Computed values

crystal; space group; case; functional; remark; result
tungsten disilicide (WSi₂); I4/mmm; 1/2[11̄1](110) slip, cut at d = 2.20 Å, normal strain ε⊥ = −3% (tension positive), with the work term of the constant normal stress included; LDA on r2SCAN geometries; not checked against measurements; γus (normal relaxation only) 2707 mJ/m²
magnesia (MgO); Fm3̄m; 1/6[1̄1̄2](111) slip; LDA on r2SCAN geometries; not checked against measurements; "γus (normal relaxation only) 1641 mJ/m²; γ-surface energy at the full slip vector, atoms relaxed only perpendicular to the slip plane 1638 mJ/m²"
IrAl; Pm3̄m; glide by [001] on the (110) slip plane, compressed by 3% perpendicular to the plane, with the work term for that constant stress included; r²SCAN; not checked against measurements; "γus (normal relaxation only) 2533 mJ/m²; normalised shear displacement at the peak of the γ-line, out-of-plane relaxation only 0.5; peak restoring shear stress from the GSFE curve, normal-only relaxation 26.23 GPa"
silicon (Si); P6₃/mmc; 1/3[21̄1̄0](0001) slip, slip between the widely spaced atomic planes (shuffle); r²SCAN; not checked against measurements; "γus (normal relaxation only) 1981 mJ/m²; normalised shear displacement at the peak of the γ-line, out-of-plane relaxation only 0.5; peak restoring shear stress from the GSFE curve, normal-only relaxation 18.11 GPa"
rhodium aluminide (RhAl); Pm3̄m; glide by [001] on the (110) slip plane, εzz = +3% (z ∥ plane normal), enthalpy at the corresponding fixed σzz; r²SCAN; not checked against measurements; "γus (normal relaxation only) 1244 mJ/m²; normalised shear displacement at the peak of the γ-line, out-of-plane relaxation only 0.5; peak restoring shear stress from the GSFE curve, normal-only relaxation 13.36 GPa"
molybdenum disilicide (MoSi₂); I4/mmm; glide by [100] on the (013) slip plane, cut between adjacent atomic planes with a spacing of 2.00 Å; PBEsol on r2SCAN geometries; not checked against measurements; γus (normal relaxation only) 3052 mJ/m²
gallium(III) arsenide (GaAs); F4̄3m; 1/2[11̄0](111) slip, shuffle set, normal strain of −3% (negative = compressive), energies as enthalpies at that constant normal stress; LDA on r2SCAN geometries; not checked against measurements; γus (normal relaxation only) 1208 mJ/m²
Cu₃Pd; Pm3̄m; 1/2[11̄0](111) slip, cut between adjacent atomic planes with a spacing of 2.12 Å; r²SCAN; not checked against measurements; "γus (normal relaxation only) 566 mJ/m²; normalised shear displacement at the peak of the γ-line, out-of-plane relaxation only 0.5; peak restoring shear stress from the GSFE curve, normal-only relaxation 6.87 GPa; γ-surface energy at the full slip vector, atoms relaxed only perpendicular to the slip plane 41.1 mJ/m²"
elemental silver (Ag); Fm3̄m; 1/6[112̄](111) slip, twinning slip on the layer neighbouring an intrinsic stacking fault; r²SCAN; not checked against measurements; "unstable stacking energy measured from the perfect lattice, with relaxation only perpendicular to the slip plane 112 mJ/m²; normalised shear displacement at the peak of the γ-line, out-of-plane relaxation only 0.5; peak restoring shear stress from the GSFE curve, normal-only relaxation 1.76 GPa; generalized stacking fault energy (GSFE) at the end of the slip path, referenced to the perfect crystal, relaxed only normal to the fault plane 21.5 mJ/m²"
osmium (Os); P6₃/mmc; 1/3[1̄21̄0](101̄0) slip, compressed by 3% perpendicular to the plane, with the work term for that constant stress included; LDA on r2SCAN geometries; not checked against measurements; unstable SFE with both in-plane and out-of-plane relaxation 2033 mJ/m²
zirconium (Zr); P6₃/mmc; 1/3[1̄21̄0](101̄0) slip, εxx = εyy = +2%, with x and y in the plane; PBEsol on r2SCAN geometries; not checked against measurements; unstable SFE with both in-plane and out-of-plane relaxation 298 mJ/m²
zirconium disilicide (ZrSi₂); Cmcm; glide by [100] on the (001) slip plane, 1.83 Å gap between the atomic planes sheared past each other, b as the long axis and c as the short axis; PBEsol on r2SCAN geometries; not checked against measurements; γus (normal relaxation only) 2057 mJ/m²
germanium (Ge); Fd3̄m; 1/2[11̄0](111) slip, shuffle plane, p-type with a carrier density of 10×10²⁰ cm⁻³; LDA on r2SCAN geometries; not checked against measurements; γus (normal relaxation only) 1266 mJ/m²
boron nitride (BN); F4̄3m; 1/6[112̄](111) slip, glide-set plane, 2% in-plane biaxial tension; HSE06 on r2SCAN geometries; not checked against measurements; "γus (normal relaxation only) 3158 mJ/m²; γ-surface energy at the full slip vector, atoms relaxed only perpendicular to the slip plane 260 mJ/m²"
hafnium (Hf); P6₃/mmc; 1/3[1̄21̄0](101̄1) slip; PBEsol on r2SCAN geometries; not checked against measurements; γus (normal relaxation only) 834 mJ/m²
cobalt disilicide (CoSi₂); Fm3̄m; glide by [100] on the (001) slip plane, cut between adjacent atomic planes with a spacing of 1.33 Å; RPBE on r2SCAN geometries; not checked against measurements; unstable SFE with both in-plane and out-of-plane relaxation 1680 mJ/m²
platinum (Pt); Fm3̄m; 1/2[11̄0](110) slip; LDA on r2SCAN geometries; not checked against measurements; γus (normal relaxation only) 711 mJ/m²
Ru; P63/mmc; slip by 1/3[-12-10] on (10-10), under 3% tensile strain along the plane's normal, counting the work against that constant stress; RPBE on r2SCAN geometries; not checked against measurements; unstable SFE with both in-plane and out-of-plane relaxation 755 mJ/m²
magnesium metal (Mg); P6₃/mmc; 1/3[1̄21̄0](101̄1) slip; r²SCAN; not checked against measurements; "γus (normal relaxation only) 388 mJ/m²; normalised shear displacement at the peak of the γ-line, out-of-plane relaxation only 0.5; peak restoring shear stress from the GSFE curve, normal-only relaxation 4.00 GPa"
gallium(III) nitride (GaN); P6₃mc; 1/3[1̄21̄0](101̄0) slip, d = 1.84 Å between the planes either side of the cut, ne = 10×10²⁰ cm^-3; PBEsol on r2SCAN geometries; not checked against measurements; γus (normal relaxation only) 2299 mJ/m²
NbAs; I41md; slip by [100] on (010), between atomic planes 1.73 Å apart; r²SCAN; not checked against measurements; "unstable SFE with both in-plane and out-of-plane relaxation 2040 mJ/m²; position of the unstable stacking fault as a fraction of the slip vector (normal and lateral relaxation) 0.42"
zinc(II) selenide (ZnSe); F4̄3m; 1/6[112̄](111) slip, glide set, p = 2×10²⁰ cm⁻³; LDA on r2SCAN geometries; not checked against measurements; "γus (normal relaxation only) 783 mJ/m²; γ-surface energy at the full slip vector, atoms relaxed only perpendicular to the slip plane 22.7 mJ/m²"
Ag3Sn; Pmmn; slip by [100] on (010), between atomic planes 2.40 Å apart, axes b < c < a; LDA on r2SCAN geometries; not checked against measurements; γus (normal relaxation only) 445 mJ/m²
niobium phosphide (NbP); I4₁md; glide by [11̄0] on the (112) slip plane, cut between adjacent atomic planes with a spacing of 1.82 Å; RPBE on r2SCAN geometries; not checked against measurements; γus (normal relaxation only) 2732 mJ/m²